DFT results

Task: estimate the r2SCAN meta-GGA result for orthorhombic SrCa₂Zn₂ (Cmmm).
Answer: mean Bader charge (Ca) 1.07 e and mean Bader charge (Zn) -1.38 e

Q: What does r2SCAN meta-GGA give for tetragonal VWMo₆ (P4/mmm)?
A: The mean Bader charge (V) is 0.75 e, the mean Bader charge (W) is -0.19 e and the mean Bader charge (Mo) is -0.09 e.

Task: estimate the r2SCAN meta-GGA result for tetragonal Ta₆MoPd (I4/mmm).
Answer: mean Bader charge (Ta) 0.31 e, mean Bader charge (Mo) -0.60 e and mean Bader charge (Pd) -1.25 e

Q: What does r2SCAN meta-GGA give for cubic InNb₄S₈ (F4̄3m)?
A: The mean Bader charge (In) is 1.37 e, the mean Bader charge (Nb) is 1.66 e and the mean Bader charge (S) is -1.00 e.

Q: What does r2SCAN meta-GGA give for V5Mo2Rh (I4/mmm)?
A: The mean Bader charge (V) is 0.61 e, the mean Bader charge (Mo) is -0.68 e and the mean Bader charge (Rh) is -1.66 e.

Task: estimate the r2SCAN meta-GGA result for cubic Cm (Fm3̄m).
Answer: mean Bader charge (Cm) 0.00 e

Q: What does r2SCAN meta-GGA give for hexagonal La₃IrAl₃Ge₂ (P6̄2m)?
A: The mean Bader charge (La) is 1.38 e, the mean Bader charge (Ir) is -3.72 e, the mean Bader charge (Al) is 1.00 e and the mean Bader charge (Ge) is -1.72 e.

Task: estimate the r2SCAN meta-GGA result for tetragonal Zr₄RhZn₃ (P4/mmm).
Answer: mean Bader charge (Zr) 1.24 e, mean Bader charge (Rh) -1.71 e and mean Bader charge (Zn) -1.08 e

Task: estimate the r2SCAN meta-GGA result for CaRu2GaP (I4mm).
Answer: mean Bader charge (Ca) 1.42 e, mean Bader charge (Ru) -0.48 e, mean Bader charge (Ga) 0.12 e and mean Bader charge (P) -0.58 e

Q: What does r2SCAN meta-GGA give for RbNaTiO3 (C2/c)?
A: The mean Bader charge (Rb) is 0.83 e, the mean Bader charge (Na) is 0.87 e, the mean Bader charge (Ti) is 2.22 e and the mean Bader charge (O) is -1.31 e.

Q: What does r2SCAN+U give for rhombohedral AgMn₂PaO₆ (R3)?
A: The mean Bader charge (Ag) is 0.71 e, the mean Bader charge (Mn) is 1.79 e, the mean Bader charge (Pa) is 2.91 e and the mean Bader charge (O) is -1.20 e.

Q: What does r2SCAN meta-GGA give for YNi2Te3 (P21/m)?
A: The mean Bader charge (Y) is 1.74 e, the mean Bader charge (Ni) is -0.10 e and the mean Bader charge (Te) is -0.52 e.